When near-interface oxygen vacancy in a-HfO2/a-InGa3Zn2O8 (z = 0.7 Å into a-InGa3Zn2O8 (z = 0 at interface 1), bonding neighbors: 1 Ga, 1 Hf, 1 Zn) is calculated with TASK (remark: one site in one model; a metastable level in HSE06; the glass itself may hold the carrier; includes a wider rearrangement of the stack; not converged with the cell's size; the same calculation in HSE06 missed its lab check), the +1/0 trap level above the valence band edge of amorphous InGa3Zn2O8 is 1.78 eV.
When H_i near the a-Al2O3/a-InGa3Zn2O8 interface (0.6 Å inside a-InGa3Zn2O8 from interface 1, coordinated by 1 O (q = +1) or 1 Zn (q = -1)) is calculated with TASK (remark: one site in one model; one charge is only metastable; the glass itself may hold the carrier; its depth differs with its charge; the same calculation in HSE06 missed its lab check), the +1/-1 trap level above the valence band edge of amorphous InGa3Zn2O8 is 2.73 eV.